Calculated properties

| formula | symmetry | system | theory | remark | result |
|---|---|---|---|---|---|
| orthorhombic Mo1 N2 Ta1 | Imm2 | - | PBE | - | DOS near E$_{F}$ (about ±0.2 eV) 0.357 states/eV per atom; mean Fermi velocity ⟨v$_{F}$⟩ 4.854 10⁵ m/s |
| Ga1 Ge1 Sb1 Se4 | - | two-dimensional structure | PBE | - | computed smallest valence-to-conduction band gap at the same k-point 0.383 eV |
| hexagonal Mo1 P1 | P$\bar{6}$m2 | -1% uniaxial strain along [11-20] | MACE-MPA-0 (machine-learned potential) | - | strain energy 1.538 meV/atom; uniaxial stress σ (positive in tension) -3.461 GPa |
| rhombohedral Co3 Pt1 Si4 | R3 | +1.12% shear strain between [11-20] and [0001] | GFN1-xTB (tight binding) | - | strain energy 0.295 meV/atom; shearing stress 0.653 GPa |
| orthorhombic Ge3 Ni2 Pt4 | Amm2 | +1% uniaxial strain along [001] | PBEsol | - | average Poisson strain -0.490 % |
| trigonal As1 N1 Y2 | P3m1 | - | PET-OMat-S (machine-learned potential) | - | cell volume per atom 24.8 A^3/atom |
| hexagonal Al1 O6 Sc1 Y2 | P$\bar{6}$m2 | at 9 GPa | MS2 | - | hole effective mass (harmonic mean over directions) 1.382 m_0 |
| CSn3O8 | R3m | on the lattice of CTi3O8 | PBEsol | doubtful | computed smallest valence-to-conduction band gap at the same k-point 0.754 eV |